Calculated properties

Crystal & Space group & System & Functional & Remark & Isotropic ¹³⁹La hyperfine coupling a [MHz] & Axial ¹³⁹La hyperfine coupling b (A∥ = a + 2b) [MHz] \\
\hline
hexagonal lanthanum oxide & P$\bar{3}$m1, no. 164 & La-site Si, charge 0, spin 1/2, about Cs symmetry, nucleus: La with 7 O at 2.39 to 2.85 Å, with the most spin, mean of 2 alike & DD-PBE0 on HSE06 geometries & hardly checked against measurements for such a metal; this charge is never the stable one; probably depends on the cell's size; the orbital term is left out, and may be large; the isotropic part lacks core polarization & 31.7 & 10.8 \\